Simulation summary

1. SnSe$_{2}$ (space group I$\bar{4}$2d), uniaxial [110] strain of -3%: r2SCAN (remark: without LO-TO splitting) highest phonon wavenumber at q = 0 (without LO–TO splitting) 242 cm-1